DFT-r2SCAN run on Ir (space group Fm-3m), I trapped at a vacancy, I next to 12 Ir finished: shortest I-Ir distance = 2.79 Å, distance of I from the nearest ideal Ir site (a vacated one) = 0.00 Å